Calculations on Sr3Mn2O5Cl2 in I4/mmm with r²SCAN+U yield a wavelength of the reflectance dip of 400 nm and a reflectance at the dip of 5 %.